Simulation summary

crystal & method & remark & result \\
\hline
trigonal Ta$_2$C(0001)/trigonal BaSb$_2$O$_6$(10$\bar{1}$1) junction & r²SCAN+rVV10 & this method failed a lab check: work of separation & work of separation 3.82 J/m² \\
CoAl(110) on zinc blende-type BN(110) & r²SCAN+rVV10 & - & spacing 1.77 Å \\
Pd2Ge on Ge(110) & r2SCAN & - & interface energy 0.91 J/m² \\
rhombohedral Bi(0001)/rhombohedral Sr$_3$P$_2$O$_8$(0001) & r²SCAN+rVV10 with HSE06 band edges & this method failed a lab check: a barrier's change between two metals on one substrate & electron barrier 5.78 eV; hole barrier 1.75 eV \\
YSb on BP(110) & r2SCAN & - & interface energy 1.69 J/m² \\
cubic Mo$_3$Si(111)/trigonal SrZn$_2$P$_2$(0001) junction & r²SCAN+rVV10 & this method failed a lab check: work of separation & work of separation 3.12 J/m² \\
cubic LaMg$_3$(100)/tetragonal SrWO$_4$(001) junction & r²SCAN+rVV10 & this method failed a lab check: work of separation & work of separation 1.03 J/m² \\
tetragonal ZnGeP$_2$(100)/cubic GaP(100), lattice match 2 & r²SCAN+rVV10 with dielectric-dependent hybrid r²SCAN band edges & not checked against measurements & valence offset (film less substrate) 0.14 eV; conduction offset (film less substrate) -0.29 eV \\